Formula; Space group; Case; Functional; Remark; Result
cubic BN (F-43m) containing 1.3×10²¹ cm⁻³ substitutional Sn on B sites (1.56% site fraction); -; periodic dopants in charge state q = 0, undoped lattice parameters from r2SCAN, w/o SOC; HSE06 on r2SCAN geometries; this method missed its lab check; "optical effective mass of the undoped host in the rigid-band approximation at the same electron concentration 0.407 m_e; bare plasma frequency ωp of the pristine host under rigid-band n-type doping to the same carrier density 2.12 eV"
amorphous multicomponent oxide with In, Ga and Zn cations in a mole ratio of 5:1:3; -; nearest metal to an H on metal at interstitial H (charge -1); r2SCAN ΔSCF; "not checked against measurements; a learned potential made the glass; without the cell's charged background, about 0.2 eV higher per unit of positive charge; some sites include a lasting rearrangement of the glass; most sites probably have a lower form"; "In 3d XPS binding-energy shift from the element's average in the defect-free film (mean over 13 In-occupied sites) -0.21 eV; lowest shift in In 3d core-electron binding energy (ΔCEBE) among 13 indium sites, measured from the indium mean in the defect-free film -0.49 eV; Eb(In 3d, highest of 13 In sites) − Eb(In 3d, defect-free film mean) 0.07 eV; relative In 3d binding energy (In mean in the defect-free film set to zero), mean across the 3 sites with 4 O + 1 H coordination -0.31 eV; relative In 3d binding energy (In mean in the defect-free film set to zero), mean across the 8 sites with 5 O + 1 H coordination -0.16 eV; Zn 2p XPS binding-energy shift from the element's average in the defect-free film (mean over 11 Zn-occupied sites) -0.04 eV"
Ti_Al near the a-Al2O3/a-InGa3Zn2O8 interface; -; at a depth of 0.0 Å in amorphous InGa3Zn2O8 from interface 1, 5-fold coordinated by O; HSE06; one site in one model; "net spin magnetic moment in charge state 0 1 μ_B; nearest-neighbour distance of the Ti atom (Ti–O), q = 0 1.901 Å; IAO-based partial atomic charge on Ti at total charge 0 1.40 e; maximum Hirshfeld spin moment on a single atom (Ti), charge state 0 0.82 μ_B"
IGZO (InGaZnO4); P2/m; complex of a Zn antisite on the Ga site and a W atom occupying an In lattice site (ZnGa–WIn), Ga and Zn ordered in rows, charge +1, spin 1/2, on the In site with 6 O at a mean 2.19 Å, about C1 symmetry, nucleus: Ga with 5 O at 1.84 to 2.12 Å, 3.63 Å from the atom with the most spin; HSE06; the isotropic part lacks core polarization; "A_iso(⁶⁹Ga) 31.9 MHz; anisotropic part (A∥ − a_iso)/2 of the ⁶⁹Ga hyperfine interaction 1.65 MHz"
CuAu-I ordered InGaAs2; P-4m2; Be on Ga's site next to S on As's site, In and Ga in alternate (001) planes (the real alloy is mostly random), charge 0, Cs symmetry; r2SCAN; -; "Be-S bond distance at the defect in the 64-site cell with one k-point 2.323 Å; net spin magnetic moment 0 μ_B"
iridium oxide (IrO2); P4_2/mnm; P diffusing interstitially; RPBE on rescaled r2SCAN geometries; "not checked against measurements; reaching this path from the most stable site may cost more"; "diffusion barrier along [001] without ZPE correction 2.06 eV; diffusion barrier along [001] with r2SCAN zero-point correction 1.97 eV"
titanium monosilicide (TiSi); Pnma; Si lattice sites left vacant at random, Mott two-current model, 12.0 in every 100 lattice sites, equivalent to 24% of Si sites, spins initialized ferromagnetically, lattice vibrations neglected, direction-averaged; LDA + Kubo-Greenwood on PBEsol geometries; "spin mixing could raise it; may be somewhat high, as the method gives the perfect crystal a resistivity too; the host has few or slow carriers, so it may be off severalfold; the lattice partly rebuilt itself on relaxing; a cell changed shape, which a film might not allow; not fully relaxed; relaxed without spin"; "ρ_res 178 micro-ohm cm; ratio of residual resistivity ρ0 to defect content 15 μΩ cm per % of sites"
cleavage of the Si–Ge bond by HF in water for the SiH(GeH3)F-GeH3 cluster model of SiGe; -; associative attack at 1 molar etchant, with 3 more water molecules included explicitly; ωB97M-V/SMD//B3LYP-D4; "this method missed its lab check; ωB97M-V's barriers for Ge and SiGe are far above those from measured etch rates"; "gas-phase ΔEel part of the activation Gibbs energy at 25 °C 79.1 kJ/mol; continuum solvation contribution to the Gibbs energy of activation at 25 °C -58.9 kJ/mol; zero-point correction to the Gibbs free energy barrier at 25 °C 3.4 kJ/mol; thermal contribution to the activation enthalpy (excluding zero-point energy) at 25 °C 1.8 kJ/mol"
monoclinic HfO2; P21/c; C on O's site next to La on Hf's site, in its lowest form at each charge; r2SCAN; "the supercell may bias an open shell's anisotropy; not checked against measurements"; "sensitivity of the defect formation energy to biaxial tensile strain in the (001) plane, charge state -2, electron chemical potential at the VBM -415 meV/%; ∂E_form/∂ε for [100] uniaxial loading with free lateral relaxation, tensile strain positive, charge -2, Fermi energy at the VBM -187 meV/%"
Ir(CH3C(O)CHC(CH2)O)(acac)(ads) → Ir(acac)(ads) + CH3C(O)CHC(CH2)O(ads) on Ir(100); -; acac: acetylacetonate; RPBE//rev-vdW-DF2; the barrier may be far too high, as the path may not begin at the reactant's lowest pose; activation energy from the adsorbed reactant 0.57 eV
cubic gallium arsenide; -; complex of the H interstitial and an O atom occupying an As lattice site (H_i–O_As), total magnetization (μB): 1 for q = +1, 0 for q = 0, metastable minimum for q = 0; HISS; "one charge is never the lowest (negative U); it has rearranged away from the named sites; one vibration describes it poorly; such values missed their lab check"; "effective harmonic phonon energy of the q = +1 potential energy curve in the +1/0 configuration coordinate diagram 13 meV; Huang–Rhys factor for lattice relaxation after the charge-state change +1 → 0, evaluated in charge state 0 43; effective harmonic phonon energy of the q = 0 potential energy curve in the +1/0 configuration coordinate diagram 13 meV; PL FWHM (0 K, electron capture, initial charge +1) 0.10 eV"
aqueous cleavage of the Si-O bond of Si(OPO(OH)2)(OSiH3)2-OSiH3 (a cluster model of SiO2) by HF2⁻; -; associative attack at 1 molar etchant, with 3 more water molecules included explicitly; PBE0-D3(BJ)/SMD//B3LYP-D4; this method missed its lab check; G_rel of the 1st intermediate (adduct, T = 25 °C, referenced to separated reactants) -2.4 kJ/mol
zinc-blende ZnTe; -; Sb atom occupying a Te lattice site (SbTe), -1 charge state, 1 × 10²⁰ defects per cm³, at 300 K within the relaxation time approximation, excluding scattering by free carriers; HSE06 (partly with r2SCAN force constants) + T-matrix and Boltzmann transport; "the same calculation in r2SCAN missed its lab check on dopants that give free carriers; the defect's scattering is probably a little low; the change in the bonds probably reaches beyond the atoms calculated"; "cut-off frequency below which phonon modes account for 50% of the lattice heat conduction 0.96 THz; phonon mean free path (MFP) at which cumulative κ reaches 50% of the total 420 nm"
Si diffusion along the Σ3 (112)[1-10] symmetric tilt grain boundary in bcc Mo; -; -; RPBE; the same calculation in r2SCAN missed its lab check; solute segregation energy from the preferred site in bulk molybdenum (negative for binding) -0.18 eV
Rh(acac)(CO)2* = Rh(acac)(CO)* + CO* on B-covered Rh(211), 11.2 B per nm²; -; 1.78 nm² cell, acac: acetylacetonate; harmonic transition-state theory on optB88-vdW//rev-vdW-DF2; "the same calculation in rev-vdW-DF2 missed its lab check on clean surfaces' barriers; the surface itself rearranges; may be too fast, as any rise to the separated fragments isn't counted"; "decadic logarithm of the forward rate coefficient in s⁻¹ at 200 °C 11.4; decadic logarithm of the forward rate coefficient in s⁻¹ at 300 °C 11.7; decadic logarithm of the forward rate coefficient in s⁻¹ at 400 °C 11.9; log10 of the reactive sticking coefficient at 300 °C 0.0"
amorphous multicomponent oxide with In, Ga and Zn cations in a mole ratio of 2:1:3; -; "H atom (neighbours Ga at 1.65 Å (which has 4 O), In at 2.16 Å (5 O); nearest O at 2.73 and 2.73 Å) at an O vacancy holding one H (charge +1; as H on metal; the missing O was bonded to 2 In, 1 Ga and 1 Zn; nearest metals Ga at 1.7 Å, In at 2.2 Å, In at 2.5 Å, Zn at 2.5 Å and Ga at 3.2 Å)"; r2SCAN; "such values missed their lab check, which had only other elements; a learned potential made the glass"; "²H C_Q 0.059 MHz; asymmetry parameter of the nuclear quadrupole interaction 0.29"
monoclinic gallium(III) oxide; -; complex of the O vacancy and a Sn atom occupying a Ga lattice site (VO–SnGa), Ga site of CN 6 (mean Ga–O 2.00 Å) plus O site of CN 4 (mean O–Ga 2.01 Å), net spin 1 μB at charge +2, 0 μB at charge +1, metastable at charges +2 and +1; HISS; "one charge is never the lowest (negative U); the pair isn't bound at some charges; the host also self-traps holes; such barriers missed their lab check, and real ones can be far lower"; "ΔEb for hole capture, q = +1 (classical, from potential energy curves along the configuration coordinate) 0.61 eV; Marcus barrier for hole capture in charge state +1 0.58 eV"
Co(CH2CHCH2)(CO)3/HCOOH thermal ALD process for Co on Co(0001); -; doses: 10 Pa for 2 s then 100 Pa for 10 s, with 5 s purges; a mean-field microkinetic model on rev-vdW-DF2 (worse than guessing on published processes); "this model missed its lab check; may miss an oxide, with no Hubbard U; the model has no sink for the precursor's carbon, so any that stays limits growth; no sign that the precursor is stable; saturation is unsure, as dense layers rebuild the surface; the precursor may go on decomposing, so the real window may end far lower; the film may be impure"; ALD process window, max. temperature (50–400 °C scanned) 400 °C
hafnium silicate (HfSiO4); I4_1/amd; complex of a P atom occupying a Si lattice site and a F atom occupying an O lattice site (PSi–FO), charge +1, spin 1/2, about Cs symmetry, nucleus: Si with 4 O at 1.62 to 1.65 Å, 2.71 Å from the atom with the most spin; PBEsol on HSE06 geometries; this charge is never the stable one; Voronoi atomic spin population ρ 0.024 electrons
orthorhombic Hf0.5Zr0.5O2 between TiN(111) electrodes; -; "Hf atom (bonded to 5 O at 2.05 to 2.42 Å and 1 Ti at 3.03 Å; 3.8 Å from the defect's centre; 2.7 Å into the orthorhombic Hf0.5Zr0.5O2 from the electrode's outer plane that the polarization points away from) at F on O's site (1.4 Å outside the electrode's outer plane that the polarization points away from) in a stack"; LAK ΔSCF on r2SCAN geometries; "atoms' shifts narrowly missed their lab check; one small model of the interface; atoms move off their sites; the stack's own moments are left out; without the defect, a final state screened by an electron from the metal, up to 1 eV under the poorly screened one; a final state screened by an electron from the metal, up to 1 eV under the poorly screened one; the frozen core made Hf's shifts 21% too large in test molecules"; Hf 4f binding energy shift with respect to the same atom without the defect -0.26 eV
a-InGaO (In:Ga = 1:1); -; O atom (bonded to 2 In and 2 Ga at 1.89 to 2.29 Å) (the higher in coupling of 2 such), pristine, quenched model 8; r2SCAN; "such values missed their lab check; a learned potential made the glass"; "oxygen-17 quadrupolar coupling C_Q 2.78 MHz; asymmetry parameter of the nuclear quadrupole interaction 0.73"
NH2/AlN(10-10) with Al–F capping on every top Al and N–H capping on every top N; -; not dissociated, surface concentration 1.08E14 cm-2; RPBE-D3//r2SCAN+rVV10; not checked against measurements; adsorption energy (negative if bound) -0.50 eV
amorphous ZrSiO4 network; -; one H2O molecule, site of lowest insertion energy in one supercell, nearest atom of the unperturbed glass 2.39 Å from its center, tightest contact H–O 2.00 Å, thermal motion neglected; r2SCAN+rVV10; "a learned potential made the glass; bonds of the glass change; for the intact gas, which may also react with the glass"; "highest harmonic frequency of the guest (host atoms fixed) 3750 1/cm; ω_harm of the guest (2nd highest mode, fixed host) 3590 1/cm; ω_harm of the guest (3rd highest mode, fixed host) 1600 1/cm; harmonic vibrational frequency of the guest's 4th highest mode with the glass atoms frozen 620 1/cm; harmonic vibrational frequency of the guest's 5th highest mode with the glass atoms frozen 520 1/cm; harmonic vibrational frequency of the guest's 6th highest mode with the glass atoms frozen 320 1/cm"
polar o-phase (Pca21) ZrO2 (001) film with 6 layers of metal ions and vacuum on both sides; -; polar axis ∥ c, H2O adsorbed on both sides (1 per side per 27 Å² cell), the positive side losing 1 H⁺ per cell to the negative side; r2SCAN+rVV10; "not checked against measurements; rough, as the bare film leaves this phase"; H2O adsorption energy per cell relative to the bare film (negative = favorable) -2.983 eV